DFT results

When InGeTe (space group R-3m) is calculated with LDA (remark: doubtful: it includes the strain energy of another functional's geometry), the ΔE$_{f}$ is -0.15 eV/atom.

We ran LDA on Ag$_{2}$PdTi (space group Pmmn) (remark: doubtful: it includes the strain energy of another functional's geometry) and found that its ΔE$_{f}$ is -0.22 eV/atom.